First-principles data

An Al-on-Hf substitution next to a C-on-O substitution in ordered Hf0.5Zr0.5O2 (Pc, No. 7) (polar orthorhombic phase, Hf and Zr in alternate (001) planes, charge +3, on the O site with 2 Hf at 2.04 to 2.13 Å and 1 Zr at 2.17 Å, atom: Al with 4 O at 1.80 to 1.93 Å, 1 C at 1.96 Å, 1 Hf at 2.89 Å and 1 Zr at 2.91 Å, part of the defect) was studied in HSE06 ΔSCF on r²SCAN geometries (remark: such values missed their lab check, which had only other elements), where its core-level Al 2p binding-energy shift (relative to Al on Hf's site at charge -1) equals -0.38 eV. Bis(cyclopentadienyl)ruthenium adsorbed on ruthenium (0001) surface with an ordered (2×2) oxygen adlayer in hcp hollows at 1/4 monolayer coverage (lateral cell area 1.01 nm², under 10 Pa of gas) was studied in transition-state theory on rev-vdW-DF2//r²SCAN+rVV10 (remark: not checked against measurements), where its log10 of the equilibrium fractional coverage by the intact molecule, ignoring reactions (250 °C) equals -4.7.